Q: What does r2SCAN+rVV10 give for CdZnSSe in P-6m2, no. 187?
A: The volume is 19.5 Å³ per atom.

Q: What does DFT-LDA give for TaW₂Mo in Immm, no. 71 (under 8 GPa)?
A: The density of states within about 0.2 eV of the Fermi level is 0.389 states/eV per atom and the mean Fermi velocity is 8.232 10⁵ m/s.

Task: estimate the DFT (PBEsol) result for Ca4NAsTe in Cmcm.
Answer: calculated smallest direct gap 0.974 eV

Task: estimate the DFT (PBEsol) result for Ba₆SeSTe₄ in C2/m, no. 12 (remark: doubtful).
Answer: electron effective mass 0.37 electron masses

Q: What does DFT (PBEsol) give for AgZnVSO₃ in P1, no. 1?
A: The volume is 16.4 Å³ per atom.

Task: estimate the DFT-LDA result for MgCuNiAl in F-43m, no. 216 (lattice parameters set to MgPtNiAl values).
Answer: density of states within about 0.2 eV of the Fermi level 0.358 states/eV per atom, mean Fermi velocity 8.705 10⁵ m/s and largest spin moment on one atom 0.000 μB

Task: estimate the DFT (PBEsol) result for HfZrAg2 in P4mm.
Answer: formation energy -0.15 eV per atom

Task: estimate the HISS result for TiPd₇ in Fm-3m, no. 225 (-1.5% equibiaxial strain in (001)).
Answer: calculated band gap 0.00 eV

Q: What does DFT (PBEsol) give for In₇Al in P-6m2, no. 187?
A: The formation energy is 0.06 eV per atom.

Q: What does TASK give for Cd₂MgSTe₂ in Cm, no. 8?
A: The electron effective mass is 0.22 electron masses.

Task: estimate the PET-OMat-S (machine-learned potential) result for ScGa2AlN4 in P3m1.
Answer: elastic constant C44 52.18 GPa, Poisson's ratio (Hill average) 0.297, longitudinal speed of sound in a polycrystal 7.519 km/s, transverse speed of sound in a polycrystal 4.043 km/s and elastic Debye temperature 584.0 K

Q: What does r2SCAN meta-GGA give for CsInTe2 in I-4m2?
A: The electron effective mass is 0.18 electron masses.